Simulation summary

When a Ga atom (bonded to 5 O at 1.84 to 2.15 Å) (the higher in coupling of 2 such) in amorphous InGaZnO4 quenched at 270 K/ps (no defects, quench #3) is calculated with r2SCAN with semicore states (remark: such values missed their lab check; a learned potential made the glass; the sign means little, as η is near 1), the quadrupole interaction constant C_Q of the ⁷¹Ga nucleus is -9.7 MHz.
When a Ga atom (bonded to 4 O; 3.78 Å from the defect) at interstitial H (charge -1; as a hydroxyl; nearest metals Ga at 2.5 Å, Ga at 2.6 Å, Ga at 2.6 Å, Ga at 2.7 Å and Ga at 3.0 Å) in Ga2O3 in the amorphous state is calculated with DFT-r2SCAN (remark: such values missed their lab check; a learned potential made the glass; metals trap two of the electrons, and in HSE06 such forms are almost never as stable as charge +1), the quadrupole interaction constant C_Q of the ⁷¹Ga nucleus is -10.2 MHz and the η (EFG) is 0.28.